Sn2S3Se (space group C2/m) was studied in r2SCAN+D3(BJ), where its calculated smallest valence-to-conduction band gap at the same k-point equals 1.397 eV.